DFT results

ordered Al$_{0.5}$In$_{0.5}$N (space group Cm, #8) by PBE => calculated lowest direct bandgap 1.816 eV; vs expt.: Al0.5In0.5N (alloy, wurtzite, P63mc): optical gap 2.56 eV (film, sputtered on sapphire, degenerate n-type 10^20-10^21 cm-3, Burstein-Moss shifted)
ordered Hg$_{0.5}$Zn$_{0.5}$Se$_{0.5}$Te$_{0.5}$ (space group R3m, #160) by LAK (remark: doubtful: it includes the strain energy of another functional's geometry) => E$_f$ -0.32 eV/atom
W$_5$MoN$_6$ (space group P-6m2, #187) by SCAN => mean density of states in a window of roughly ±0.4 eV centred on E$_F$ 0.507 states/eV per atom
Al$_5$InWO$_{12}$ (space group P1, #1), biaxially strained by +1% in the (001) plane by PBE => m$_h$* (harmonic average over directions) 3.141 mₑ, energy relative to the unstrained structure 1.622 meV per atom, average in-plane stress (tensile positive) 2.765 GPa
wurtzite ZnO by MACE-MPA-0 (machine-learned potential) => relative energy E$_{rel}$ (reference: P42/mnm structure) -29.45 meV per atom
La$_3$YO$_6$ (space group P3m1, #156) by PBE => average volume per atom 16.0 Å³ per atom
HfSi$_5$N$_8$ (space group I-4, #82) by PBEsol (remark: doubtful) => m$_h$* (harmonic average over directions) 1.957 mₑ
Ti3Mo3Al2C4 (space group P3m1) by SevenNet-l3i5 (machine-learned potential) => bulk modulus B 189 GPa
Ti2Si3C3Sn2 (space group R3m) by rev-vdW-DF2 => density 4.873 g/cc, average nearest-neighbor distance 2.111 Å, unit-cell edge length a 3.151 Å, c lattice constant 53.92 Å, mean first-shell distance at the Ti site 2.647 Å
C, sheet, isotropic in-plane strain of +4.8% by PBEsol => workfunction 4.69 eV
Ti$_3$Hg (space group Pm-3m, #221) by LDA (remark: doubtful) => mean magnitude of the group velocity on the Fermi surface 2.532 10⁵ m/s
Al$_5$C$_3$N (space group P6$_3$/mmc, #194), uniaxial strain ∥ [0001]: -2% by PBEsol => calculated lowest direct bandgap 1.978 eV
LiBiSe$_2$ (space group P4mm, #99) by HSE06 (remark: doubtful: the step to a band edge, which was taken from another method's bands, may not hold here) => calculated bandgap 0.68 eV
CdCoBr$_4$, sheet, isotropic in-plane strain of +2% by PBEsol => calculated bandgap 0.30 eV
Cd2AsCl (space group R3m), -1.2% biaxial strain in the (0001) plane by PBEsol => strain perpendicular to the (0001) plane 1.161 %
ScSbSeTe$_2$, sheet by HSE06 (remark: doubtful) => IP 5.36 eV